DFT results

Formula & Symmetry & System & Method & Cell spin magnetic moment [μ_B] & Maximum local spin moment [μ_B] \\
\hline
Al₃CrO₆ & R3, No. 146 & neutral aluminum monovacancy (VAl) (site 3 of 3), 40-atom cell & r2SCAN & 9 & 2.851 \\